Computed values

the gas-phase dissociative electron attachment e⁻ + AlMe2(iPr-amd) → AlMe2⁻ + iPr-amd (iPr-amd: N,N'-diisopropylacetamidinato) was studied in r2SCAN-D4//ωB97X-D3(BJ) (remark: not checked against measurements), where its thermochemical threshold at 0 K equals 4.27 eV. Within PBE0-D3(BJ)//ωB97X-D3(BJ), the gas-phase dissociative electron attachment e⁻ + Y(allyl)3 → Y(allyl)2 + allyl⁻ (remark: not checked against measurements) is found to have a thermochemical threshold at 0 K of 2.62 eV. the gas-phase dissociative ionization e⁻ + TaCl3(OiPr)2 → TaCl3(OiPr) + OiPr⁺ (rearranged) + 2 e⁻ was studied in ωB97M-V//ωB97X-D3(BJ) (remark: not checked against measurements), where its thermochemical threshold at 0 K equals 9.84 eV. the gas-phase dissociative electron attachment e⁻ + Ti(MeCp)H3 → Ti(MeCp)H2⁻ + H was studied in ωB97M-V//ωB97X-D3(BJ) (remark: not checked against measurements; unsure, as CCSD(T) disagrees), where its thermochemical threshold at 0 K equals 1.36 eV. the gas-phase dissociative electron attachment e⁻ + Sc(allyl)3 → Sc(allyl)2 + allyl⁻ was studied in PBE0-D3(BJ)//ωB97X-D3(BJ) (remark: not checked against measurements), where its thermochemical threshold at 0 K equals 2.41 eV. the gas-phase dissociative electron attachment e⁻ + Zr(OMe)3(OSiMe3) → Zr(OMe)3⁻ + OSiMe3 was studied in B2GP-PLYP-D3(BJ)//ωB97X-D3(BJ) (remark: not checked against measurements), where its thermochemical threshold at 0 K equals 5.52 eV. the gas-phase dissociative ionization e⁻ + MoO2H(iPr-amd) → Mo(O)H(iPr-amd) + O⁺ + 2 e⁻ (iPr-amd: N,N'-diisopropylacetamidinato) was studied in ωB97M-V//ωB97X-D3(BJ) (remark: not checked against measurements; a ground state's spin is unsure), where its thermochemical threshold at 0 K equals 19.89 eV. the gas-phase ion-pair formation e⁻ + CoCp(NCMe) → CoCp⁻ + MeCN⁺ + e⁻ (NCMe: acetonitrile) was studied in r2SCAN-D4//ωB97X-D3(BJ) (remark: not checked against measurements; a ground state's spin is unsure; a structure keeps a stray imaginary mode), where its thermochemical threshold at 0 K equals 12.65 eV. Within CCSD(T)//ωB97X-D3(BJ), the gas-phase ion-pair formation e⁻ + Te(NH2)(NHtBu) → Te(NH2)⁻ + NHtBu⁺ (rearranged) + e⁻ (remark: not checked against measurements) is found to have a thermochemical threshold at 0 K of 5.63 eV. the gas-phase dissociative ionization e⁻ + Sc(NH2)(OEt)2 → Sc(NH2)(OEt)⁺ + OEt + 2 e⁻ was studied in CCSD(T)//ωB97X-D3(BJ) (remark: not checked against measurements; a structure keeps a stray imaginary mode), where its thermochemical threshold at 0 K equals 10.90 eV. Within ωB97M-V//ωB97X-D3(BJ), the gas-phase dissociative electron attachment e⁻ + IrCp(CO)(NCMe) → Ir(CO)(NCMe) + Cp⁻ (NCMe: acetonitrile) (remark: not checked against measurements) is found to have a thermochemical threshold at 0 K of 1.42 eV. the gas-phase ion-pair formation e⁻ + Fe(CO)₃(py) → Fe(CO)₃⁻ + pyridine⁺ + e⁻ (py: pyridine) was studied in r2SCAN-D4//ωB97X-D3(BJ) (remark: not checked against measurements; a ground state's spin is unsure), where its thermochemical threshold at 0 K equals 8.43 eV.